DFT results

compound  system  theory  remark  reaction energy without zero-point or thermal corrections [eV]  ΔG_rxn (200 °C, each gas at 1 bar) [eV]  ΔG_rxn (300 °C, each gas at 1 bar) [eV]  ΔG_rxn (400 °C, each gas at 1 bar) [eV]
reaction W((CH3)3CN)2(N(CH3)2)2(g) + 9 H2(g) → W(s) + 2 N2(g) + 12 CH4(g)  -  RPBE//rev-vdW-DF2  this method missed its lab check, putting depositions too far uphill  -9.39  -11.94  -12.62  -13.26
the reaction Ni(acac)2(g) + 3/2 HCHO(g) → Ni(s) + 3 C2H2(g) + 11/2 CO(g) + 11/2 H2(g)  acac: acetylacetonate  optB88-vdW//rev-vdW-DF2  this method missed its lab check, putting depositions too far uphill  13.58  3.97  2.31  0.64